formula	space group	case	functional	remark	result
amorphous Ta50Si20N30	-	-	DFT (r2SCAN)	not checked against measurements; a learned potential made the glass; so fast a quench may leave fewer than a real film has	mean number of N neighbors of a Si atom (within 2.2 Å) 0.1
hydroxylated α-cristobalite SiO2(101) (single silanols, 4.9 OH/nm²)	-	reaction O-H* + SiH3Cl → O-SiH3* + HCl (first ligand exchange), simulation box cross-sectional area: 1.63 nm2	transition-state theory on HSE06-D3(BJ)//r2SCAN+rVV10	r2SCAN+rVV10 missed its lab check on barriers	log10 reaction rate (s⁻¹ per free site, from the gas, 1 Torr, 100 °C) -4.9; log10 reaction rate (s⁻¹ per free site, from the gas, 1 Torr, 200 °C) -3.6; log10 reaction rate (s⁻¹ per free site, from the gas, 1 Torr, 300 °C) -2.8; log10 reaction rate (s⁻¹ per free site, from the gas, 1 Torr, 400 °C) -2.1; log10 of the first-order rate constant in s⁻¹ for barrier crossing from the adsorbed state at 100 °C 0.5; log10 of the first-order rate constant in s⁻¹ for barrier crossing from the adsorbed state at 200 °C 2.8
Si3H8* → SiH3SiH2SiH2* + H* on Ru/Si-terminated CsCl-type RuSi(110) with 12.3 F/nm² preadsorbed	-	slab area 0.97 × 10⁻¹⁴ cm² per cell	harmonic transition-state theory on optB88-vdW//rev-vdW-DF2	the same calculation in rev-vdW-DF2 missed its lab check on clean surfaces' barriers; the surface itself rearranges; the layer rearranges into a lower form than its reference; an adsorbed state may be short-lived; it may split as it lands; the layer has a lower arrangement that the search missed; counts from the reactant's rearranged layer; may include a further rebuilding of the surface	log10(k_f/s⁻¹) at 200 °C 7.5; log10(k_f/s⁻¹) at 300 °C 8.1; log10(k_f/s⁻¹) at 400 °C 8.5
Si(001) surface covered with Si2N2O	-	Si dangling bond (backed by three Si, a centre of the Pb family) near the interface, 0.8 Å into the Si from interface 1, total charge 0, reaction: Si• + HF → Si-F + H	RPBE	one path at one site in one model; an end point may not be fully relaxed; not checked against measurements	reaction energy referenced to isolated reactants, with the products fully separated 0.97 eV
gaseous VF4	-	name: vanadium tetrafluoride	binary-encounter-Bethe (BEB) theory on G0W0 levels//ωB97X-D3(BJ)	not checked against measurements; a structure keeps a stray imaginary mode	Maxwellian EII rate coefficient at kT_e = 2 eV 2.2e-17 m³/s; Maxwellian EII rate coefficient at kT_e = 3 eV 3.5e-16 m³/s; Maxwellian EII rate coefficient at kT_e = 5 eV 4e-15 m³/s; Maxwellian EII rate coefficient at kT_e = 10 eV 3.2e-14 m³/s
wurtzite ZnO	P63mc	Mn on Zn's site, neutral, 5 unpaired electrons, 1e20 defects/cm³	r2SCAN + T-matrix and Boltzmann transport	this method missed its lab check; leaves out scattering by the defect's spin or reorientation; the longest shear waves are probably too slow	average inverse relaxation time for phonon-defect scattering at 0.5 THz 0.0075 ns⁻¹; average inverse relaxation time for phonon-defect scattering at 1 THz 0.089 ns⁻¹
C	Fd-3m	substitutional zinc, overall spin moment 2 μB when the defect charge is 0, 1 μB when it is -1	hybrid DFT (HSE06)	the spin is unsure	mass-weighted atomic displacement between the relaxed 0 and -1 charge states 0.57 amu^½ Å; maximum atomic displacement between charge states 0 and -1 0.05 Å
manganese adatom on tungsten (211)	-	-	DFT (PBEsol)	the same calculation in r2SCAN+rVV10 missed its lab check on metal adatoms	E_b of the adatom relative to the free atom (negative = bound) -4.421 eV